compound & symmetry & case & method & result \\
\hline
tetragonal LiYSb2 & P4/nmm & - & PBEsol & phonon-limited electrical resistivity at 300 K in the lowest-resistivity direction 18.66 μΩ-cm; ratio of the largest to the smallest principal resistivity 5.59; square-wire resistivity ρ (w = 8 nm, T = 300 K) 46.6 μΩ-cm \\
1T''-NbTe2 & - & - & r2SCAN & transport spin polarization (negative if minority spins dominate) 0.0 %; smallest principal plasma frequency 1.20 eV; largest plasma energy ħω_p along any direction 3.13 eV; ρλ product 41.2 10⁻¹⁶ Ω m²; ρ × λ (best axis) 20.9 10⁻¹⁶ Ω m²; ρλ along the worst axis 103.4 10⁻¹⁶ Ω m² \\
CsLaZr2O6 & Pmc21 & temperature: 300 & r2SCAN & highest principal lattice thermal conductivity (LTC) at 300 K from an r2SCAN phonon BTE calculation 2.60 W/(m·K); mean κ_lat at 300 K with no phonon–isotope scattering (r2SCAN phonon BTE) 2.18 W/(m·K); Γ_4ph/Γ_total of heat-carrying phonons at 300 K (r2SCAN, BTE) 13 %; Λ at κ_cum/κL = 0.5 (r2SCAN phonon BTE, 300 K) 6.4 nm \\
cubic TaCr3H8 & Pm-3m & - & r2SCAN & V/N 7.2 A^3/atom \\
trigonal LiScSe2 & P3m1 & - & r2SCAN, of the electrons alone, at long wavelengths & birefringence 0.485; refractive index 2.494 \\
trigonal CsCu3O2 & P-3m1 & - & r2SCAN & net magnetic moment μ 0.00 μB/atom \\
cubic ScRh2Sb & Fm-3m & - & r2SCAN & heat of formation -0.82 eV atom⁻¹ \\
hexagonal FeRuOs4 & P-6m2 & - & r2SCAN & V/N 13.6 A^3/atom \\